Simulation summary

CsAlMo2O8 [P-3m1] was studied in r2SCAN, where its calculated VBM–CBM gap equals 4.36 eV.
Within r2SCAN, VRu3 [P63/mmc] is found to have a formation energy from the elements of -0.12 eV per atom.
YZrFe8B2 [P6/mmm] was studied in r2SCAN, where its mass density equals 7.06 g/cm3, its decomposition energy (negative if stable) equals 100 meV/atom, its cohesive energy per atom equals 5.13 eV per atom and its N(EF) equals 0.52 per eV per atom.
MgMnNiGa [F-43m] was studied in r2SCAN, where its mass density equals 6.10 g/cm3, its cohesive energy per atom equals 3.27 eV per atom and its N(EF) equals 0.48 per eV per atom.
Li2ZrV2O5 [C2/c] was studied in r2SCAN, where its magnetic moment equals 0.00 Bohr magnetons per atom.
ZrO2 [P4/n] was studied in r2SCAN+rVV10, where its magnetic moment equals 0.00 Bohr magnetons per atom.
ThUN2 [R-3m] was studied in r2SCAN, where its formation energy from the elements equals -1.61 eV per atom.
Nb3N2 [R-3c] was studied in r2SCAN, where its mass density equals 8.20 g/cm3, its decomposition energy (negative if stable) equals 34 meV/atom, its cohesive energy per atom equals 6.91 eV per atom and its N(EF) equals 0.51 per eV per atom.